First-principles data

- RbAu (Pm-3m): r2SCAN meta-GGA highest polar longitudinal optical phonon frequency 90 cm^-1
- Eu4OCl6 (P63mc): r²SCAN+rVV10 and HSE06 highest polar longitudinal optical phonon frequency 407 cm^-1
- orthorhombic BaRu2O6 (Pbam, No. 55): r²SCAN and HSE06 highest polar longitudinal optical phonon frequency 816 cm^-1
- tetragonal BiAsO4 (I41/a, No. 88): r2SCAN meta-GGA highest polar longitudinal optical phonon frequency 861 cm^-1